{"compound": "PdNi2Ge2Si", "space_group": "No. 99", "method": "r²SCAN", "density of states within about 0.4 eV of the Fermi level [states/eV per atom]": 0.425, "shear modulus (Hill average) [GPa]": 49.15, "Young's modulus (Hill average) [GPa]": 132.4, "elastic constant C11 [GPa]": 189.9, "elastic constant C12 [GPa]": 99.19, "elastic constant C13 [GPa]": 120.8}
{"compound": "Ag7In3 (100) surface", "space_group": "No. 12", "system": "14.6-Å-thick slab", "method": "r²SCAN", "surface energy [J/m2]": 0.81}
{"compound": "Ti4Co5Ag", "space_group": "P4/mmm", "method": "SevenNet-l3i5 (machine-learned potential)", "bulk modulus [GPa]": 154}
{"compound": "Ca4IrZn (001) surface", "space_group": "No. 15", "system": "8.2-Å-thick slab", "method": "MACE-MPA-0 (machine-learned potential)", "surface energy [J/m2]": 0.62}